DFT results

crystal & case & functional & remark & result \\
\hline
Co(CH$_{2}$CHCH$_{2}$)(CO)$_{2}$ + CH$_{4}$ → CoH(CH$_{2}$CHCH$_{2}$)(CH$_{3}$)(CO)$_{2}$ (gas phase, oxidative addition) & - & ωB97X-D3(BJ) & a species has a lower, rearranged form; the path may end in a higher isomer of the product & ΔS of reaction at 1 bar and 298 K -144.9 J/(mol K); zero-point vibrational energy contribution to the heat of reaction 4.0 kJ/mol \\
amorphous In-Ga-Zn oxide (In:Ga:Zn = 10:1:1) & O atom (bonded to 4 In; 3.55 Å from the defect) at two interstitial H from a split H2 (charge 0; as one H on metal and a hydroxyl; the metals nearest to either H are In at 1.9 Å, In at 2.0 Å, In at 2.5 Å, In at 2.6 Å and In at 2.7 Å) & LAK on r2SCAN geometries & such values missed their lab check; a learned potential made the glass & oxygen-17 quadrupolar coupling C_Q 1.72 MHz \\
wurtzite aluminium nitride & nitrogen-yttrium pair (N$_{i}$–Y$_{Al}$), charge 0, spin 1/2, about Cs symmetry, nucleus: N with 4 Al at 1.85 to 1.91 Å, 2.72 Å from the atom with the most spin, mean of 2 alike & PBEsol on HSE06 geometries & - & a$_{iso}$(¹⁴N) 2.29 MHz; dipolar hyperfine coupling T of ¹⁴N (A∥ = A$_{iso}$ + 2T) 0.99 MHz; ¹⁴N nuclear quadrupole coupling constant -0.63 MHz; integrated spin magnetization in the atom's Voronoi volume 0.017 electrons \\
pristine β-Si$_{3}$N$_{4}$(0001) & C atom (bonded to 2 H, N and C; C-N 1.49 Å, C-C 1.52 Å) of intact adsorbed SiH2(NEt2)2, coverage 0.67 per nm² & r2SCAN ΔSCF on r2SCAN+rVV10 geometries & its lab check passed, but had no case like this; the surface is metastable, as it has a lower form; partly dissociated, with a bond stretched by over 18%; at best metastable, as a reacted form is lower & C 1s binding energy (referenced to the vacuum level of the adsorbate-free surface, calibrated to one measured line) 290.77 eV \\
decomposition of adsorbed SiH$_{2}$Cl$_{2}$ to adsorbed SiHCl$_{2}$ and adsorbed H on silicon-terminated C54 TiSi$_{2}$(111) with 15.4 preadsorbed fluorine atoms per square nanometer & 1.36 nm² cell & RPBE//rev-vdW-DF2 & the surface itself rearranges; the layer rearranges into a lower form than its reference; the layer has a lower arrangement that the search missed; counts from the reactant's rearranged layer; may include a further rebuilding of the surface; the reactant is unbound in this method, so this means little & activation energy from the adsorbed reactant 2.18 eV \\
homogeneous gas reaction Zn(C$_{2}$H$_{5}$)$_{2}$ + NH$_{2}$ → Zn(CH$_{3}$CH)(C$_{2}$H$_{5}$) + NH$_{3}$ (abstraction route) & - & ωB97M-V//ωB97X-D3(BJ) & this method missed its lab check on activation energies & ΔH‡(298 K) relative to separated reactants on the doublet surface 20.8 kJ/mol \\
transition state in the aqueous cleavage of the Ga-O bond of Ga(OH)2(H2O)-OZn(OH)(H2O)2 (a cluster model of an oxide of In, Ga, Zn or Sn, such as IGZO or ITO) by water & 3 further explicit waters, in pure water, hydrolysis; at this point: Ga-O breaks & B3LYP-D4/C-PCM & - & unsigned wavenumber of the imaginary mode 69 cm⁻¹ \\
gas-phase dissociation Pt(CO)3(CNMe) → Pt(CO)3 + CNMe & CNMe: methyl isocyanide & PBE0-D3(BJ)//ωB97X-D3(BJ) & not checked against measurements & BDE(0 K) 0.95 eV \\